{"formula": "Tl3GeF7", "sg": "P4/mbm, no. 127", "xc": "DFT-r2SCAN", "average electron effective mass [m_e]": 0.51}
{"formula": "ScIn3O6", "sg": "R3, no. 146", "case": "constrained to the In3AlO6 lattice", "xc": "DFT-PBE", "average electron effective mass [m_e]": 0.29}
{"formula": "HfZrO4", "sg": "R-3m", "case": "at 1.5 GPa", "xc": "DFT-r2SCAN", "average electron effective mass [m_e]": 0.95}
{"formula": "2H-molybdenum ditelluride", "case": "(0001)-plane biaxial strain: +0.75%", "xc": "GLLB-SC", "average electron effective mass [m_e]": 0.52}
{"formula": "ZnPbSeTe", "sg": "P3m1, no. 156", "xc": "DFT-PBEsol", "average electron effective mass [m_e]": 0.36}
{"formula": "NaKH2Se2", "sg": "Pm, no. 6", "case": "constrained to the KNaH2S2 lattice", "xc": "DFT-PBE", "average electron effective mass [m_e]": 0.31}
{"formula": "Al4AsSb3", "sg": "R3m, no. 160", "case": "(0001)-plane biaxial strain: +3%", "xc": "DFT-PBEsol", "remark": "doubtful: the gap is so narrow that the bands may be inverted", "average electron effective mass [m_e]": 0.10}
{"formula": "Ga3InSe3S", "sg": "P3m1, no. 156", "xc": "PBEsol+D3(BJ)", "average electron effective mass [m_e]": 0.11}
{"formula": "rutile hafnium oxide", "xc": "DFT-PBE", "average electron effective mass [m_e]": 0.77}
{"formula": "HfSi3O8", "sg": "P3", "case": "at 1.5 GPa", "xc": "DFT-r2SCAN", "average electron effective mass [m_e]": 0.61}
{"formula": "GaInS2", "sg": "R3m, no. 160", "case": "(0001)-plane biaxial strain: -2%", "xc": "r2SCAN+D4", "average electron effective mass [m_e]": 0.40}
{"formula": "LaTeCl", "sg": "P63mc, no. 186", "xc": "PBE+D3(BJ)", "remark": "doubtful", "average electron effective mass [m_e]": 1.27}
{"formula": "HgZnS2", "sg": "Cm", "case": "-1.5% uniaxial strain along [010]", "xc": "DFT-r2SCAN", "average electron effective mass [m_e]": 0.11}
{"formula": "yttrium niobate", "sg": "P21, no. 4", "xc": "DFT-PBE", "average electron effective mass [m_e]": 1.99}
{"formula": "Al4As3Sb", "sg": "R3m, no. 160", "case": "biaxially strained by +3.6% in the (10-10) plane, cell otherwise fixed", "xc": "DFT-PBE", "average electron effective mass [m_e]": 0.08}
{"formula": "ZnCd2SSe2", "sg": "I-4m2, no. 119", "xc": "DFT-r2SCAN", "average electron effective mass [m_e]": 0.12}